First-principles data

Formula, System, Functional, E_vac − E_VBM [eV]
germanium(II) oxide, free-standing 2D crystal, r2SCAN+rVV10, 6.15